Computed values

Formula  Symmetry  Theory  Result
CsHf2Zr4As4Te4  #10  r²SCAN  plasma frequency along a 3.21 eV; plasma frequency along b 3.41 eV; plasma frequency along c 0.48 eV; ratio of the middle to the lowest plasma frequency 10.7
InSn  P4/mmm  r2SCAN+rVV10  plasma frequency along a 10.75 eV; plasma frequency along b 10.75 eV; plasma frequency along c 9.64 eV; highest plasma frequency of any direction 10.75 eV
ZnIn  #166  r2SCAN+rVV10  plasma frequency along a 10.72 eV; plasma frequency along b 10.72 eV; plasma frequency along c 8.30 eV; highest plasma frequency of any direction 10.72 eV
NiAs-type scandium monotelluride  -  r2SCAN+rVV10  plasma frequency along a 2.76 eV; plasma frequency along b 2.76 eV; plasma frequency along c 3.96 eV; highest plasma frequency of any direction 3.96 eV
epsilon-Cu3Sn  #59  r2SCAN+rVV10  plasma frequency along a 7.74 eV; plasma frequency along b 7.48 eV; plasma frequency along c 7.28 eV; highest plasma frequency of any direction 7.74 eV
BiSb (bismuth antimonide)  #225  r2SCAN+rVV10  plasma frequency along a 5.33 eV; plasma frequency along b 5.33 eV; plasma frequency along c 5.33 eV; highest plasma frequency of any direction 5.33 eV
La4Te3I2  #164  r²SCAN  plasma frequency along a 3.52 eV; plasma frequency along b 3.52 eV; plasma frequency along c 0.34 eV
ScIn4S7  #12  r2SCAN+rVV10  plasma frequency along a 1.85 eV; plasma frequency along b 2.54 eV; plasma frequency along c 1.25 eV; highest plasma frequency of any direction 2.54 eV
TiTaS4  #10  r2SCAN+rVV10  plasma frequency along a 3.99 eV; plasma frequency along b 4.52 eV; plasma frequency along c 1.24 eV; highest plasma frequency of any direction 4.52 eV
Hf2Ge3  Pmmn  r2SCAN+rVV10  plasma frequency along a 4.55 eV; plasma frequency along b 4.59 eV; plasma frequency along c 2.84 eV; highest plasma frequency of any direction 4.59 eV
ScZrTi  #187  r2SCAN+rVV10  plasma frequency along a 2.36 eV; plasma frequency along b 2.36 eV; plasma frequency along c 3.53 eV; highest plasma frequency of any direction 3.53 eV
hexagonal Sb2Te  -  r2SCAN+rVV10  plasma frequency along a 1.28 eV; plasma frequency along b 1.28 eV; plasma frequency along c 0.66 eV; highest plasma frequency of any direction 1.28 eV
NdSbTe4  #129  r²SCAN  plasma frequency along a 8.13 eV; plasma frequency along b 8.13 eV; plasma frequency along c 0.57 eV; difference between the highest and the lowest plasma frequency in r2SCAN 7.55 eV
YSbTe4  #129  r²SCAN  plasma frequency along a 8.31 eV; plasma frequency along b 8.31 eV; plasma frequency along c 0.60 eV; difference between the highest and the lowest plasma frequency in r2SCAN 7.71 eV
CsTa2RuTe2Se  #11  r²SCAN  plasma frequency along a 0.32 eV; plasma frequency along b 2.55 eV; plasma frequency along c 0.22 eV; ratio of the highest to the middle plasma frequency in r2SCAN 7.1
Cd3Sn  #221  r2SCAN+rVV10  plasma frequency along a 9.49 eV; plasma frequency along b 9.49 eV; plasma frequency along c 9.49 eV; highest plasma frequency of any direction 9.49 eV
Lu3Se4  #12  r2SCAN+rVV10  plasma frequency along a 3.27 eV; plasma frequency along b 4.00 eV; plasma frequency along c 3.29 eV; highest plasma frequency of any direction 4.00 eV
NbO2 (niobium dioxide)  #14  r2SCAN+rVV10  plasma frequency along a 2.14 eV; plasma frequency along b 2.66 eV; plasma frequency along c 2.74 eV; highest plasma frequency of any direction 2.79 eV
Ba2HgSbO6  #225  r2SCAN+rVV10  plasma frequency along a 2.87 eV; plasma frequency along b 2.87 eV; plasma frequency along c 2.87 eV; highest plasma frequency of any direction 2.87 eV
Bi2O3F  Amm2  r2SCAN+rVV10  plasma frequency along a 2.18 eV; plasma frequency along b 2.70 eV; plasma frequency along c 2.27 eV; highest plasma frequency of any direction 2.70 eV
Hg4Sb2ONF12  #216  r2SCAN+rVV10  plasma frequency along a 2.34 eV; plasma frequency along b 2.34 eV; plasma frequency along c 2.34 eV; highest plasma frequency of any direction 2.34 eV
LiCaTiWO6  #146  r2SCAN+rVV10  plasma frequency along a 3.50 eV; plasma frequency along b 3.50 eV; plasma frequency along c 3.71 eV; highest plasma frequency of any direction 3.71 eV
Na3In5F12  Im-3  r2SCAN+rVV10  plasma frequency along a 2.43 eV; plasma frequency along b 2.43 eV; plasma frequency along c 2.43 eV; highest plasma frequency of any direction 2.43 eV
2H-tantalum ditelluride  -  r2SCAN+rVV10  plasma frequency along a 0.32 eV; plasma frequency along b 0.32 eV; plasma frequency along c 0.32 eV; highest plasma frequency of any direction 0.32 eV